With HSE06, we obtain for cubic CaFe7O12 (Im-3, no. 204) (remark: not the ground state; doubtful: the run may have ended in a false, metastable or unconverged electronic or spin state) a net spin moment of 0.70 μB per atom.
Calculations on rhombohedral FeCo5Pd (R3m, no. 160) with PBEsol yield a net spin moment of 1.59 μB per atom.
With HSE06, we obtain for wolframite-type NiMoO4 (P2/c, no. 13) (parallel spins) a net spin moment of 0.33 μB per atom.
Calculations on cubic VAu3 (Pm-3m, no. 221) (↑↑↓↓) with PBEsol+SOC yield a net spin moment of 0.00 μB per atom.
With PBEsol, we obtain for tetragonal LaMnAl6 (P4/mmm, no. 123) (↑↓↑↓ spin stacking of (110) planes) a net spin moment of 0.00 μB per atom.
With r²SCAN, we obtain for cubic Sc3CrN (Pm-3m, no. 221) (remark: not the ground state) a net spin moment of 1.11 μB per atom.
With SCAN+rVV10, we obtain for MgNi8 (I4/mmm) a net spin moment of 0.53 μB per atom.
With OFR2, we obtain for tetragonal Fe2Rh5Pt (I4/mmm, no. 139) a net spin moment of 0.97 μB per atom.
With HSE06, we obtain for Mg6MnAs2 (P-62c) (remark: not the ground state) a net spin moment of 0.42 μB per atom.
With LDA, we obtain for cubic Mo4CoRh (F-43m, no. 216) a net spin moment of 0.13 μB per atom.
With PBEsol, we obtain for hexagonal Sc2Co3Ir3B4 (P6/mmm, no. 191) a net spin moment of 0.00 μB per atom.
With r²SCAN, we obtain for trigonal Mn2Rh3Bi (P-3m1, no. 164) a net spin moment of 1.67 μB per atom.